According to DFT-LDA, orthorhombic ordered Sn<sub>0.5</sub>Ge<sub>0.5</sub> in #38 (-1% uniaxial strain along [100]) has a near-Fermi-level density of states (DOS, window half-width ≈ 0.2 eV) of 0.374 states/eV per atom and a uniaxial tensile stress (negative in compression) of -1.103 GPa. At the PBEsol+DMFT level, hexagonal Ni<sub>7</sub>Hf in #187 (+1.2% shear strain between [1-100] and [0001]) shows a max. long-lived d moment (PM state) of 0.276 Bohr magnetons, a maximum equal-time d-shell moment of 1.048 Bohr magnetons and a quasiparticle mass enhancement of 1.788. At the hybrid DFT (HSE06) level, Rb2SeCl4Br2 in I4/mmm shows an electron effective mass m* of 0.54 mₑ. At the DFT (PBEsol) level, monoclinic Pt<sub>2</sub>SnHfS<sub>8</sub> in #15 shows an enthalpy of formation of -0.68 eV atom⁻¹. According to DFT (PBEsol), monoclinic K<sub>2</sub>Na<sub>4</sub>I<sub>5</sub>Cl in #12 (+2.4% shear strain between [010] and [001]) has a hole eff. mass (directional harmonic avg.) of 0.898 mₑ, a ΔE vs. the undeformed cell of 0.467 meV/atom and a shear component of the stress tensor of 0.185 GPa. According to DFT (r2SCAN), monoclinic GaRuFe in #8 (remark: not the ground state) has a near-Fermi-level density of states (DOS, window half-width ≈ 0.4 eV) of 0.652 states/eV per atom, a degree of spin polarisation around E<sub>F</sub> of -8.30 % and a maximum local spin moment of 2.809 Bohr magnetons. According to QSGW, rhombohedral GaTlF<sub>6</sub> in #148 (+3% biaxial strain in the (0001) plane, other dimensions held) has a theoretical minimum vertical band gap of 8.187 eV. According to GW (G0W0@r2SCAN), triclinic SnZn<sub>2</sub>Ag<sub>4</sub>SiO<sub>8</sub> in #1 has a theoretical minimum vertical band gap of 1.525 eV. At the PET-OMAD-S (machine-learned potential) level, orthorhombic ZnCuRbS<sub>2</sub> in #67 shows a Voigt–Reuss–Hill shear modulus of 11.19 GPa, an E<sub>VRH</sub> of 29.21 GPa, a Poisson's ratio (Voigt–Reuss–Hill average) of 0.305, an aggregate compressional wave velocity V<sub>P</sub> of 3.109 km/s, an isotropic aggregate V<sub>S</sub> of 1.647 km/s and a Debye temperature (elastic) of 194.3 K. According to DFT-LDA, TaMo7 in P4/mmm (-0.8% uniaxial strain along [110]) (remark: doubtful) has a near-Fermi-level density of states (DOS, window half-width ≈ 0.2 eV) of 0.532 states/eV per atom. At the DFT (PBEsol) level, kotulskite (PdTe) in #194 shows an elastic stiffness constant C<sub>13</sub> of 86.07 GPa, an elastic stiffness constant C<sub>33</sub> of 174.1 GPa, an elastic stiffness constant C<sub>44</sub> of 21.27 GPa, a Poisson's ratio (Voigt–Reuss–Hill average) of 0.405, an aggregate compressional wave velocity V<sub>P</sub> of 4.010 km/s and an isotropic aggregate V<sub>S</sub> of 1.603 km/s. At the DFT (PBEsol) level, Cu2SiSe3 in Cc (+1.5% biaxial strain in the (010) plane) shows an atomic volume of 20.8 Å3/atom. According to rev-vdW-DF2, trigonal Mn<sub>2</sub>GeBr<sub>6</sub> in #162 (P-31m order with 33% unlike pairs) has a maximum local spin moment of 4.413 Bohr magnetons and an E<sub>rel</sub> (reference: P-31m ordering, 67% unlike pairs) of 4.052 meV/atom. At the DFT (r2SCAN) level, tetragonal Al<sub>2</sub>Cu<sub>4</sub>NbTi in #123 (+2% biaxial strain in the (001) plane, other dimensions held) (remark: doubtful) shows a ΔE vs. the undeformed cell of 9.749 meV/atom. According to DFT (PBEsol), Hg4SnSe2Te3 in R-3m has an atomic volume of 26.1 Å3/atom. According to DFT (r2SCAN), BaSbAs2 in C2/m (at 2 GPa) has an atomic volume of 28.8 Å3/atom.